Crystal & Space group & System & Functional & Remark & Result \\
\hline
alpha-quartz silicon(IV) oxide & - & vacancy on the Si sublattice (V$_\text{Si}$), charge -1, spin 1/2, about C1 symmetry, nucleus: O with 2 Si at 1.60 to 1.78 Å, part of the defect, 3.0 Å from the atom with the most spin & r²SCAN on HSE06 geometries & this charge is never the stable one & eQV_zz/h at the ¹⁷O nucleus -6.93 MHz; Voronoi spin population of the atom 0.000 electrons \\
rutile titanium(IV) oxide & - & F on the O site (F$_\text{O}$), charge 0, spin 1/2, about Cs symmetry, nucleus: O with 3 Ti at 1.90 to 2.04 Å, 2.04 Å from the atom with the most spin & r²SCAN on HSE06 geometries & the sign means little, as η is near 1 & eQV_zz/h at the ¹⁷O nucleus 1.33 MHz \\
indium gallium zinc oxide & P2/m & Zn-on-Ga antisite (Zn$_\text{Ga}$), Ga and Zn ordered in rows, charge 0, spin 1/2, about Cs symmetry, nucleus: O with 1 Zn at 2.00 Å and 3 In at 2.16 to 2.17 Å, 2.89 Å from the atom with the most spin, mean of 2 alike & r²SCAN on HSE06 geometries & the sign means little, as η is near 1 & eQV_zz/h at the ¹⁷O nucleus -0.70 MHz \\
hafnon (hafnium(IV) silicate) & - & vacancy on the Si sublattice (V$_\text{Si}$), charge +1, spin 3/2, about Cs symmetry, nucleus: O with 1 O at 1.31 Å and 2 Hf at 2.21 to 2.84 Å, 6.54 Å from the atom with the most spin & DD-PBE0 on HSE06 geometries & this charge is never the stable one; a lower, rearranged state exists; the state is in doubt; the ground state is unsure; the sign means little, as η is near 1 & eQV_zz/h at the ¹⁷O nucleus -14.0 MHz \\